According to MS-B86bl, TaCuSi2 [P4/nmm] (on the lattice of HfCuSi2) has a N(E) within ~0.2 eV of E_F of 0.215 states/eV per atom.

At the DD-r2SCANH level, Li2TlAsI6 [R-3] shows a theoretical band gap of 2.98 eV.

At the HSE06 hybrid DFT level, Rb2AuCl [R3m] shows an average volume per atom of 40.7 A^3/atom.

At the r2SCAN meta-GGA level, cubic ZnO2 (-0.5% biaxial strain in the (110) plane) shows an average volume per atom of 9.6 A^3/atom.

At the PET-MAD-S 1.6 (machine-learned potential) level, Y4AsSbBi2 [P2/m] (on the lattice of Sc4AsSbBi2) shows a frequency of the lowest Γ-point optical mode (negative values denote imaginary frequencies) of 55.68 cm⁻¹.

According to PET-OMat-S (machine-learned potential), HfZrMn4 [No. 216] has a formation energy per atom of -0.27 eV per atom.

According to DFT (PBEsol), HfSiC2 [No. 186] (remark: doubtful) has an average electronic part of the relative permittivity of 12.72 and a static refractive index n(0) averaged over directions of 3.566.

According to r2SCAN meta-GGA, Ca3MgPBiI2 [No. 6] has a hole eff. mass (directional harmonic avg.) of 0.470 m_e.

At the DFT-LDA level, VSn2Se4Te2 [C2/m] (remark: not the ground state) shows a N(E) within ~0.2 eV of E_F of 0.706 states/eV per atom, a degree of spin polarisation around E_F of 3.12 % and a maximum spin magnetic moment on a single atom of 0.551 μ_B.

At the PET-OMAD-S+D3(BJ) (machine-learned potential) level, Rh4As4Se3S [No. 146] shows a bulk modulus K of 151 GPa.

According to TASK, Au3AsSe4 [No. 215] has a N(E) within ~0.2 eV of E_F of 0.484 states/eV per atom.

At the HSE06 hybrid DFT level, NaCuAl2Se4 [No. 82] (remark: without LO-TO splitting) shows a highest Γ-point phonon frequency of 367 cm⁻¹.

According to rev-vdW-DF2, PbSb2O6-type CaSb2O6 [No. 162] (-3% biaxial strain in the (0001) plane) has an energy difference ΔE with respect to the unstrained lattice of 24.18 meV/atom and a mean biaxial stress (tension positive) of -9.557 GPa.

According to HSE06 hybrid DFT, La2Sr2S3OCl2 [Pm] has a theoretical smallest direct gap of 4.044 eV.

According to PET-OMat-S (machine-learned potential), YTiCu2 [No. 123] has an average volume per atom of 17.5 A^3/atom.

According to PBEsol+SOC, Sc2TiN3 [No. 164] (remark: doubtful: it includes the strain energy of another functional's geometry) has a formation energy per atom of -2.05 eV per atom.

According to HSE06 hybrid DFT, GdB6 [No. 221] (remark: without LO-TO splitting) has a highest Γ-point phonon frequency of 1351 cm⁻¹. In experiments on it, the highest zone-centre phonon is 1279 cm⁻¹ (A1g mode, Raman).

At the PET-OMat-S (machine-learned potential) level, ZrV2C [Cmcm] shows a formation energy per atom of -0.33 eV per atom.

According to MS-B86bl, Mg2NiN2 [No. 12] (-1.5% biaxial strain in the (001) plane) has a N(E) within ~0.2 eV of E_F of 0.150 states/eV per atom.

At the PET-MAD-S 1.6 (machine-learned potential) level, Al3P2N [P-4m2] (remark: without LO-TO splitting) shows a highest Γ-point phonon frequency of 602 cm⁻¹.

According to DFT (PBEsol), ScIn3GaN5 [No. 160] has a frequency of the lowest Γ-point optical mode (negative values denote imaginary frequencies) of 50.11 cm⁻¹, an average lattice thermal conductivity at room temperature of 41.67 W/m·K, a κ_ph(300 K) perpendicular to the c axis of 51.50 W/m·K and a mean κ_lat of the monoisotopic crystal at room temperature of 42.27 W/m·K.

According to r2SCAN+D3(BJ)-ATM, CH5NO2 [No. 7] has an average volume per atom of 8.5 A^3/atom.

At the SCAN+rVV10 level, GaB3PAs3 [No. 8] shows a hole eff. mass (directional harmonic avg.) of 0.235 m_e.

At the DFT (PBEsol) level, BaAgI3 [C2/m] shows a formation energy per atom of -1.33 eV per atom.

According to HSE06 hybrid DFT, In2AlAsSb2 [P3m1] has an average volume per atom of 30.8 A^3/atom.

According to DFT-LDA, cubic Na3Sb [No. 225] (+0.75% biaxial strain in the (001) plane) has an energy difference ΔE with respect to the unstrained lattice of 0.058 meV/atom and a mean biaxial stress (tension positive) of 0.144 GPa.

According to optB88-vdW, MoIr2 [No. 63] has a N(E) within ~0.2 eV of E_F of 0.685 states/eV per atom.

According to HSE06 hybrid DFT, TaNb3Pd4 [I4/mmm] has a N(E) within ~0.4 eV of E_F of 0.574 states/eV per atom, a max. Γ phonon freq. (computed cell) of 238.3 cm⁻¹ and a formation energy referenced to the P4/mmm phases of NbPd and TaPd of -2.714 meV/atom.

At the DFT (PBEsol) level, SrPdIrGe2 [I-4m2] shows an electron-phonon resistivity at 300 K of 32.3 micro-ohm cm.

According to rVV10, I2BrF [C2/m] has an average volume per atom of 32.6 A^3/atom.

At the r2SCAN+D3(BJ) level, AuYTe2 [R3m] shows a formation energy per atom of -0.83 eV per atom.

At the r2SCAN0 level, CdHg4S5 [Imm2] shows a theoretical band gap of 1.44 eV.